First-principles data

When substitutional Pb on the In site (Pb(In)) in β-W-type Nb3In (1/8 substitution) is calculated with M06-SX, the mean density of states in a window of roughly ±0.4 eV centred on EF is 0.897 states/eV per atom.
When Sr2Cu4SnGe3 (space group P-4m2) is calculated with DFT (LDA), the mean density of states in a window of roughly ±0.4 eV centred on EF is 0.402 states/eV per atom.
When substitutional Hf on the Ta site (Hf(Ta)) in rhombohedral TaNb3W3Mo (space group R3m) (1/4 substitution) is calculated with r2SCAN+SOC, the mean density of states in a window of roughly ±0.4 eV centred on EF is 0.762 states/eV per atom.
When hexagonal Ti6RuAlC4 (space group P-6m2) is calculated with r2SCAN+rVV10, the mean density of states in a window of roughly ±0.4 eV centred on EF is 0.368 states/eV per atom.
We ran optPBE-vdW on neutral interstitial Fe (Fe(i)) in tetragonal Ba2Fe2OSe2F2 (space group I4/mmm) (simulation box of 36 atoms) and found that its mean density of states in a window of roughly ±0.4 eV centred on EF is 0.408 states/eV per atom, its spin polarisation in the vicinity of the Fermi level is -60.38 %, its total magnetic moment per cell is 33.95 μ_B and its largest local magnetic moment (spin contribution) is 3.348 μ_B.
We ran DFT-PBEsol on a neutral Se vacancy (V(Se)) in rhombohedral Y8GeSe3S3 (space group R-3m) (simulation box of 30 atoms) and found that its mean density of states in a window of roughly ±0.4 eV centred on EF is 0.446 states/eV per atom.
When substitutional Ca on the Li site (Ca(Li)) in rhombohedral LiIrF6 (space group R-3) (1/4 substitution) is calculated with r2SCAN+D3(BJ) (remark: doubtful: the run may have ended in a false, metastable or unconverged electronic or spin state), the mean density of states in a window of roughly ±0.4 eV centred on EF is 0.340 states/eV per atom and the spin polarisation in the vicinity of the Fermi level is -98.10 %.
We ran DFT-PBEsol on neutral antisite Ga on the Co sublattice (Ga(Co)) in hexagonal BaCo2Ga9 (space group P6/mmm) (simulation box of 24 atoms) and found that its mean density of states in a window of roughly ±0.4 eV centred on EF is 0.354 states/eV per atom.
When cubic Ti3Zn3N (space group Fd-3m) is calculated with r2SCAN+D3(BJ), the mean density of states in a window of roughly ±0.4 eV centred on EF is 0.675 states/eV per atom.
When neutral interstitial C (C(i)) in monoclinic Pt2NiAgCu8 (space group P2/m) (simulation box of 24 atoms) is calculated with HISS, the mean density of states in a window of roughly ±0.4 eV centred on EF is 0.160 states/eV per atom.
We ran DFT-HSE06 on a neutral Zr vacancy (V(Zr)) (14-fold site) in cubic Zr4O (space group Pm-3m) (simulation box of 40 atoms) and found that its mean density of states in a window of roughly ±0.4 eV centred on EF is 0.615 states/eV per atom.
When orthorhombic V3B3C (space group Cmcm) is calculated with DFT-PBEsol, the mean density of states in a window of roughly ±0.4 eV centred on EF is 0.406 states/eV per atom, the polycrystalline shear modulus in the Voigt-Reuss-Hill approximation is 228.9 GPa, the Hill Young's modulus EH is 545.8 GPa, the ν (Hill average) is 0.192, the longitudinal sound speed in the polycrystalline material is 10.36 km s⁻¹ and the polycrystalline transverse sound velocity is 6.396 km s⁻¹.